Calculated properties

We ran G0W0@ωB97X-D3(BJ)//ωB97X-D3(BJ) on gaseous YMe2 (name: dimethylyttrium) (remark: not checked against measurements) and found that its ionisation energy of occupied level 1, counted from the highest, degenerate levels grouped is 5.9 eV, its ionisation energy of occupied level 2, counted from the highest, degenerate levels grouped is 8.8 eV, its ionisation energy of occupied level 3, counted from the highest, degenerate levels grouped is 9.3 eV, its ionisation energy of occupied level 4, counted from the highest, degenerate levels grouped is 13.1 eV, its ionisation energy of occupied level 5, counted from the highest, degenerate levels grouped is 20.9 eV and its ionisation energy of occupied level 6, counted from the highest, degenerate levels grouped is 32.3 eV.
When gaseous GeCl2(PH3) (name: dichloro(phosphine)germanium) is calculated with G0W0@ωB97X-D3(BJ)//ωB97X-D3(BJ), the ionisation energy of occupied level 1, counted from the highest, degenerate levels grouped is 9.3 eV, the ionisation energy of occupied level 2, counted from the highest, degenerate levels grouped is 10.7 eV, the ionisation energy of occupied level 3, counted from the highest, degenerate levels grouped is 11.2 eV, the ionisation energy of occupied level 4, counted from the highest, degenerate levels grouped is 11.9 eV, the ionisation energy of occupied level 5, counted from the highest, degenerate levels grouped is 12.6 eV and the ionisation energy of occupied level 6, counted from the highest, degenerate levels grouped is 12.8 eV.
We ran G0W0@ωB97X-D3(BJ)//ωB97X-D3(BJ) on gaseous InMe(OSiMe3) (name: methyl(trimethylsiloxo)indium) (remark: not checked against measurements) and found that its ionisation energy of occupied level 1, counted from the highest, degenerate levels grouped is 7.7 eV, its ionisation energy of occupied level 2, counted from the highest, degenerate levels grouped is 9.8 eV, its ionisation energy of occupied level 3, counted from the highest, degenerate levels grouped is 10.1 eV, its ionisation energy of occupied level 4, counted from the highest, degenerate levels grouped is 10.6 eV, its ionisation energy of occupied level 5, counted from the highest, degenerate levels grouped is 11.2 eV and its ionisation energy of occupied level 6, counted from the highest, degenerate levels grouped is 11.5 eV.
When gaseous GeOF2 (name: difluorooxogermanium) is calculated with G0W0@ωB97X-D3(BJ)//ωB97X-D3(BJ), the ionisation energy of occupied level 1, counted from the highest, degenerate levels grouped is 12.3 eV, the ionisation energy of occupied level 2, counted from the highest, degenerate levels grouped is 14.3 eV, the ionisation energy of occupied level 3, counted from the highest, degenerate levels grouped is 16.4 eV, the ionisation energy of occupied level 4, counted from the highest, degenerate levels grouped is 17.2 eV and the ionisation energy of occupied level 5, counted from the highest, degenerate levels grouped is 17.9 eV.
We ran G0W0@ωB97X-D3(BJ)//ωB97X-D3(BJ) on gaseous Si(vinyl)3 (name: trivinylsilicon) (remark: not checked against measurements) and found that its ionisation energy of occupied level 1, counted from the highest, degenerate levels grouped is 6.9 eV, its ionisation energy of occupied level 2, counted from the highest, degenerate levels grouped is 10.1 eV, its ionisation energy of occupied level 3, counted from the highest, degenerate levels grouped is 10.3 eV, its ionisation energy of occupied level 4, counted from the highest, degenerate levels grouped is 10.8 eV, its ionisation energy of occupied level 5, counted from the highest, degenerate levels grouped is 11.2 eV and its ionisation energy of occupied level 6, counted from the highest, degenerate levels grouped is 11.3 eV.
When gaseous Zr(OMe)3(SMe) (name: (methanethiolato)trimethoxozirconium) is calculated with G0W0@ωB97X-D3(BJ)//ωB97X-D3(BJ) (remark: not checked against measurements), the ionisation energy of occupied level 1, counted from the highest, degenerate levels grouped is 8.6 eV, the ionisation energy of occupied level 2, counted from the highest, degenerate levels grouped is 9.4 eV, the ionisation energy of occupied level 3, counted from the highest, degenerate levels grouped is 10.2 eV, the ionisation energy of occupied level 4, counted from the highest, degenerate levels grouped is 10.6 eV, the ionisation energy of occupied level 5, counted from the highest, degenerate levels grouped is 10.9 eV and the ionisation energy of occupied level 6, counted from the highest, degenerate levels grouped is 11.3 eV.
We ran G0W0@ωB97X-D3(BJ)//ωB97X-D3(BJ) on gaseous La(SiH3)Cl2 (name: dichloro(silyl)lanthanum) (remark: not checked against measurements) and found that its ionisation energy of occupied level 1, counted from the highest, degenerate levels grouped is 8.6 eV, its ionisation energy of occupied level 2, counted from the highest, degenerate levels grouped is 11.5 eV, its ionisation energy of occupied level 3, counted from the highest, degenerate levels grouped is 11.7 eV, its ionisation energy of occupied level 4, counted from the highest, degenerate levels grouped is 11.7 eV, its ionisation energy of occupied level 5, counted from the highest, degenerate levels grouped is 11.8 eV and its ionisation energy of occupied level 6, counted from the highest, degenerate levels grouped is 12.0 eV.
When gaseous SF3 (name: sulfur trifluoride) is calculated with G0W0@ωB97X-D3(BJ)//ωB97X-D3(BJ) (remark: not checked against measurements), the ionisation energy of occupied level 1, counted from the highest, degenerate levels grouped is 11.4 eV, the ionisation energy of occupied level 2, counted from the highest, degenerate levels grouped is 13.0 eV, the ionisation energy of occupied level 3, counted from the highest, degenerate levels grouped is 13.6 eV, the ionisation energy of occupied level 4, counted from the highest, degenerate levels grouped is 15.2 eV, the ionisation energy of occupied level 5, counted from the highest, degenerate levels grouped is 15.6 eV and the ionisation energy of occupied level 6, counted from the highest, degenerate levels grouped is 15.9 eV.
We ran G0W0@ωB97X-D3(BJ)//ωB97X-D3(BJ) on gaseous MoOCl(NEt2) (name: chloro(diethylamido)oxomolybdenum) (remark: not checked against measurements; a ground state's spin is unsure) and found that its ionisation energy of occupied level 1, counted from the highest, degenerate levels grouped is 8.0 eV, its ionisation energy of occupied level 2, counted from the highest, degenerate levels grouped is 8.5 eV, its ionisation energy of occupied level 3, counted from the highest, degenerate levels grouped is 9.1 eV, its ionisation energy of occupied level 4, counted from the highest, degenerate levels grouped is 9.7 eV, its ionisation energy of occupied level 5, counted from the highest, degenerate levels grouped is 11.1 eV and its ionisation energy of occupied level 6, counted from the highest, degenerate levels grouped is 11.2 eV.
When gaseous RuI(CO)4 (name: tetracarbonyliodoruthenium) is calculated with G0W0@ωB97X-D3(BJ)//ωB97X-D3(BJ) (remark: not checked against measurements), the ionisation energy of occupied level 1, counted from the highest, degenerate levels grouped is 7.7 eV, the ionisation energy of occupied level 2, counted from the highest, degenerate levels grouped is 8.8 eV, the ionisation energy of occupied level 3, counted from the highest, degenerate levels grouped is 9.2 eV, the ionisation energy of occupied level 4, counted from the highest, degenerate levels grouped is 9.9 eV, the ionisation energy of occupied level 5, counted from the highest, degenerate levels grouped is 10.2 eV and the ionisation energy of occupied level 6, counted from the highest, degenerate levels grouped is 10.4 eV.
When gaseous SiCpH3 (name: (cyclopentadienyl)silane) is calculated with G0W0@ωB97X-D3(BJ)//ωB97X-D3(BJ), the ionisation energy of occupied level 1, counted from the highest, degenerate levels grouped is 8.6 eV, the ionisation energy of occupied level 2, counted from the highest, degenerate levels grouped is 10.1 eV, the ionisation energy of occupied level 3, counted from the highest, degenerate levels grouped is 12.2 eV, the ionisation energy of occupied level 4, counted from the highest, degenerate levels grouped is 12.4 eV, the ionisation energy of occupied level 5, counted from the highest, degenerate levels grouped is 12.5 eV and the ionisation energy of occupied level 6, counted from the highest, degenerate levels grouped is 13.1 eV.
When gaseous HfCl(OH)3 (name: chlorotrihydroxohafnium) is calculated with G0W0@ωB97X-D3(BJ)//ωB97X-D3(BJ) (remark: not checked against measurements), the ionisation energy of occupied level 1, counted from the highest, degenerate levels grouped is 11.3 eV, the ionisation energy of occupied level 2, counted from the highest, degenerate levels grouped is 11.8 eV, the ionisation energy of occupied level 3, counted from the highest, degenerate levels grouped is 12.1 eV, the ionisation energy of occupied level 4, counted from the highest, degenerate levels grouped is 12.3 eV, the ionisation energy of occupied level 5, counted from the highest, degenerate levels grouped is 12.7 eV and the ionisation energy of occupied level 6, counted from the highest, degenerate levels grouped is 12.9 eV.